At the r2SCAN + one-dimensional multiphonon theory with HSE06 coupling level, F(C)-Va(C) in 4H-silicon carbide (kk configuration on C sites, total magnetic moment 1 μ_B for q = +2 and 0 μ_B for q = +1, metastable configuration for q = +1) (remark: such values missed their lab check badly, and real capture can be far faster) shows a direct multiphonon capture cross-section at 300 K (hole capture at charge +1) of 7.8e-19 cm².